Computed values

According to HSE, a neutral missing molybdenum atom in ordered TaW0.5Mo0.5 (F-43m) (32-atom cell, μi = μi(pure element)) (remark: doubtful: it includes the strain energy of another functional's geometry) has a formation energy of 4.90 eV.

At the r2SCAN+rVV10 level, a neutral Na vacancy (site 5 of 5) in Na4NiTeO6 (P-1) (48-atom cell, from the pure elements) shows a formation energy of 3.39 eV.